Calculated properties

rev-vdW-DF2 predicts that inward diffusion of N at the Mo/Si-terminated tetragonal MoSi2(110) surface (the most weakly bound atom of an adsorbed layer of 9.3 N atoms/nm² (5 per cell), with the others left on the surface, from its most stable site up to 2.15 Å deep to that 2.15 to 4.3 Å deep) (remark: not checked against measurements; the layer reconstructs the surface, and other reconstructions may be lower; a whole plane shifted sideways, so it may depend on the slab's size) has an effective barrier for the overall process, ZPE not included of 3.57 eV, a ΔE_ZPE (transition state minus initial state) of -0.03 eV and an attempt frequency at 300 °C of 9.3e+12 s⁻¹.
BEEF-vdW on rescaled rev-vdW-DF2 geometries gives near-surface O migration away from the bulk at stepped Ir(211) (5.5 O/nm² adlayer (4 per cell), initial state: weakest-bound atom at its most stable site up to 2.15 Å deep, final state: at its most stable surface site, others adsorbed throughout) (remark: not checked against measurements; the highest saddle may be that of a move along the surface; the saddle leads to a state with a displaced host atom) an effective barrier for the overall process, ZPE not included of 0.00 eV.